DFT results

PET-OMat-S+D3(BJ) (machine-learned potential) predicts that LiSr$_2$CuO$_4$ (space group P4/mmm, tetragonal) (remark: without LO-TO splitting) has a top optical phonon of 576 cm-1.
GGA-PBEsol predicts that β′-TiNi$_2$Al (remark: without LO-TO splitting) has a top optical phonon of 328 cm-1.
PET-MAD-S 1.6 (machine-learned potential) predicts that Cs$_2$CaI$_4$ (space group I4/mmm, tetragonal) (remark: without LO-TO splitting) has a top optical phonon of 189 cm-1.
r²SCAN predicts that CsRb$_2$MnO$_4$ (space group I$\bar{4}$, tetragonal) (remark: without LO-TO splitting) has a top optical phonon of 799 cm-1.
r2SCAN+D3(BJ) predicts that V$_3$MoS$_5$Se$_3$ (space group P3m1, trigonal) (on the lattice of W3MoS5Se3) (remark: without LO-TO splitting) has a top optical phonon of 461 cm-1.
r²SCAN gives GeSi$_2$ (space group I4$_1$/amd, tetragonal) (-2% uniaxial strain along [100]) (remark: without LO-TO splitting) a top optical phonon of 501 cm-1.
GGA-PBEsol predicts that MnFe$_2$Co$_3$ (space group P4/mmm, tetragonal) (-1.2% biaxial strain in the (110) plane) (remark: without LO-TO splitting) has a top optical phonon of 313 cm-1.
PET-OMAD-S (machine-learned potential) predicts that BiGaF$_6$ (space group R$\bar{3}$, rhombohedral) (+1% biaxial strain in the (11-20) plane, other dimensions held) (remark: without LO-TO splitting) has a top optical phonon of 576 cm-1.
HSE predicts that RbCsO$_6$ (space group Cmmm, orthorhombic) (remark: without LO-TO splitting) has a top optical phonon of 1411 cm-1.
r²SCAN predicts that Cd4SSe2Te (space group C2/m) (remark: without LO-TO splitting) has a top optical phonon of 197 cm-1.
PET-OMAD-S (machine-learned potential) predicts that MgBeSe2 (space group Cm) (remark: without LO-TO splitting) has a top optical phonon of 505 cm-1.
GGA-PBEsol gives SnPb$_4$Se$_2$Te$_3$ (space group R3m, rhombohedral) (remark: without LO-TO splitting) a top optical phonon of 138 cm-1.
MACE-MPA-0 (machine-learned potential) gives CsLaTe$_2$O$_8$ (space group P$\bar{3}$m1, trigonal) (remark: without LO-TO splitting) a top optical phonon of 832 cm-1.
HSE gives LiAgB2Se4 (space group I-4) (remark: without LO-TO splitting) a top optical phonon of 615 cm-1.
r²SCAN gives Hf$_2$CrN (space group P6$_3$/mmc, hexagonal) (remark: not the ground state; without LO-TO splitting) a top optical phonon of 491 cm-1.
r²SCAN gives Ta$_2$TiRh$_9$ (space group P$\bar{3}$m1, trigonal) (remark: without LO-TO splitting) a top optical phonon of 261 cm-1.